Simulation summary

Calculations on MgMn2HgTe4 (Pm) with vdW-DF2 (remark: not the ground state; doubtful: it includes the strain energy of another functional's geometry) yield a ΔEf of -0.37 eV atom⁻¹. With GGA-PBEsol, we obtain for BaAgO2 (P4/mmm) an intrinsic resistivity at 300 K of 19.6 μΩ cm. Calculations on Au2HPS4 (P1) ((001) in-plane biaxial strain of +3%, no out-of-plane cell relaxation) with r²SCAN yield a total energy per atom referenced to zero strain of 2.135 meV/atom and an average of the two in-plane principal stresses (tension taken as positive) of 0.439 GPa. With GGA-PBEsol, we obtain for Ti4Mo3Pt (Pmmm) a ΔEf of -0.36 eV atom⁻¹. With MACE-MPA-0+D3(BJ) (machine-learned potential), we obtain for Na2N2C2SO (Pm) (remark: without LO-TO splitting) an ω_max(Γ) of 2200 cm⁻¹. With HSE, we obtain for NaSe (P-1) a computed VBM–CBM gap of 1.96 eV. With HISS, we obtain for Ti2Zn (P63/mmc) (remark: doubtful: a missing or small moment may come from starting with too little spin, or none) a wavenumber of the lowest-lying optical phonon at the Brillouin zone centre (negative if imaginary) of -359.5 cm⁻¹. Calculations on In2Al2P3As (P-4m2) with PBEsol+D3(BJ) yield a computed VBM–CBM gap of 1.09 eV. With r²SCAN, we obtain for ordered AlP0.75As0.25 (R3m) (at p = 4 GPa) a cell volume per atom of 20.2 Å³ per atom. Calculations on Sc2Ni2Te (P-6m2) (in the Y2Ni2Te lattice) with LDA+U+SOC yield a magnetic moment of 0.04 μ_B/atom. Calculations on CsGaAsH (P3m1) (in the CsGaPH lattice) with M06 yield a computed VBM–CBM gap of 2.57 eV. With r²SCAN, we obtain for Ir4Ni (R-3m) a density of electronic states g(E) within roughly 0.2 eV on either side of the Fermi level of 1.098 states/eV per atom. Calculations on Ca2LaAlO (P4/mmm) with MACE-MPA-0 (machine-learned potential) yield a cell volume per atom of 23.8 Å³ per atom. With LAK, we obtain for Al3PAs2 (I4/mmm) a density of electronic states g(E) within roughly 0.2 eV on either side of the Fermi level of 0.334 states/eV per atom. With GGA-PBEsol, we obtain for LiNbOsPb (F-43m) a bulk modulus of 167 GPa. Calculations on Si2GeSSe5 (P3m1) with HSE yield a computed minimum direct band gap of 1.316 eV.